{"compound": "BiBaO2Br", "space_group": "C2/m, no. 12", "method": "vdW-DF3-opt2", "ΔEf [eV/atom]": -2.06}
{"compound": "Sr6NiGaSn", "space_group": "Immm", "method": "DFT-PBE", "ΔEf [eV/atom]": -0.26}
{"compound": "BeCN2", "space_group": "I-42d, no. 122", "system": "nonmagnetic calculation", "method": "DFT (r2SCAN)", "ΔEf [eV/atom]": -0.53}
{"compound": "V5Ge2Si", "space_group": "I4/mcm, no. 140", "method": "DFT (r2SCAN)", "ΔEf [eV/atom]": -0.41}
{"compound": "Cs2NaInF6", "space_group": "Fm-3m", "method": "DFT-PBE", "ΔEf [eV/atom]": -2.74}
{"compound": "AgCd2GaS4", "space_group": "Pmn21", "method": "HSEsol", "ΔEf [eV/atom]": -0.70}
{"compound": "AlPS", "space_group": "P2_13, no. 198", "method": "DFT-PBE", "ΔEf [eV/atom]": -0.59}
{"compound": "Be2BPN4", "space_group": "I-42m, no. 121", "method": "DFT (r2SCAN)", "ΔEf [eV/atom]": -1.15}
{"compound": "Zr2CrAg3", "space_group": "Cm", "method": "DFT-PBE", "ΔEf [eV/atom]": 0.20}
{"compound": "potassium europium titanium oxide (KEuTi2O6)", "space_group": "Cm, no. 8", "method": "DFT (r2SCAN)", "ΔEf [eV/atom]": -3.11}
{"compound": "LiSr2F4", "space_group": "R3m", "method": "DFT (r2SCAN)", "ΔEf [eV/atom]": -3.60}
{"compound": "iron niobium nitride (Fe3NbN4)", "space_group": "Pm-3m, no. 221", "method": "DFT (r2SCAN)", "ΔEf [eV/atom]": -0.34}
{"compound": "sodium silver copper oxide (Na3AgCu2O6)", "space_group": "P-1, no. 2", "method": "r²SCAN+rVV10", "ΔEf [eV/atom]": -1.06}
{"compound": "lithium molybdenum sulfide (LiMo6S8)", "space_group": "R-3, no. 148", "method": "DFT (r2SCAN)", "ΔEf [eV/atom]": -0.88}
{"compound": "copper scandium sulfide (CuScS2)", "space_group": "R-3m, no. 166", "method": "r²SCAN+rVV10", "ΔEf [eV/atom]": -1.39}
{"compound": "orthorhombic NbSrO3", "method": "DFT (r2SCAN)", "ΔEf [eV/atom]": -3.10}